Computed values

Crystal & Symmetry & System & Functional & Result \\
\hline
B$_{2}$PSb & P-4m2, #115 & +1.12% shear strain between [110] and [001] & PET-MAD-S 1.6 (machine-learned potential) & energy relative to the unstrained cell 0.811 meV/atom; shear stress 1.529 GPa \\
4H-stannic sulfide & P6$_{3}$mc, #186 & -1.2% uniaxial strain along [11-20] & PET-OMat-S+D3(BJ) (machine-learned potential) & energy relative to the unstrained cell 1.248 meV/atom; uniaxial stress, positive in tension -1.477 GPa \\
AgLi$_{2}$PS$_{4}$ & I-42m, #121 & +4.5% shear strain between [100] and [001] & r²SCAN & energy relative to the unstrained cell 2.425 meV/atom; shear stress 0.865 GPa \\
HfI$_{6}$Ru & P-31m, #162 & +1.5% biaxial strain in the (0001) plane, other dimensions held & LDA & energy relative to the unstrained cell 1.464 meV/atom; mean in-plane stress, positive in tension 0.433 GPa \\
Mg$_{2}$O$_{6}$ScTa & R3, #146 & +0.75% biaxial strain in the (0001) plane & r²SCAN & energy relative to the unstrained cell 1.398 meV/atom; mean in-plane stress, positive in tension 2.700 GPa \\
Hf$_{2}$InN & P6$_{3}$/mmc, #194 & +3% biaxial strain in the (11-20) plane, other dimensions held & PET-MAD-S 1.6 (machine-learned potential) & energy relative to the unstrained cell 25.12 meV/atom; mean in-plane stress, positive in tension 7.431 GPa \\
CaGeO$_{5}$Zr & C2/c, #15 & -1.6% biaxial strain in the (001) plane & rigid-ion Morse (force field) & energy relative to the unstrained cell 5.061 meV/atom; mean in-plane stress, positive in tension -3.777 GPa \\
C$_{3}$TiVW & P3m1, #156 & +1% biaxial strain in the (10-10) plane, other dimensions held & PET-OMAD-S (machine-learned potential) & energy relative to the unstrained cell 3.804 meV/atom; mean in-plane stress, positive in tension 6.294 GPa \\
MgO$_{4}$Zn$_{3}$ & I-42m, #121 & +0.5% uniaxial strain along [100] & r²SCAN & energy relative to the unstrained cell 0.049 meV/atom; uniaxial stress, positive in tension 0.298 GPa \\
HI$_{2}$K & I4/mcm, #140 & +3% biaxial strain in the (001) plane, other dimensions held & PET-OMat-S (machine-learned potential) & energy relative to the unstrained cell 5.351 meV/atom; mean in-plane stress, positive in tension 0.702 GPa \\
O$_{10}$Sr$_{4}$Ti$_{3}$ & I4/mmm, #139 & -0.8% biaxial strain in the (110) plane & r²SCAN & energy relative to the unstrained cell 1.728 meV/atom; mean in-plane stress, positive in tension -2.785 GPa \\
Bi$_{2}$GeTe$_{4}$ & R-3m, #166 & -0.5% uniaxial strain along [0001] & GFN1-xTB (tight binding) & energy relative to the unstrained cell 0.069 meV/atom; uniaxial stress, positive in tension -0.165 GPa \\